Computed values

| Compound | Space group | Case | Functional | Result |
|---|---|---|---|---|
| zincblende mercury selenide | F4̄3m | (110) face, 17.4-Å-thick slab | HSE06 | CBM depth below vacuum 5.00 eV |
| ordered Sn₀.₂₅Ge₀.₇₅C | Pm | - | r²SCAN | calculated width of the largest electronic gap close to E_F 0.224 eV; calculated E_gap (HOMO-LUMO) 0.224 eV |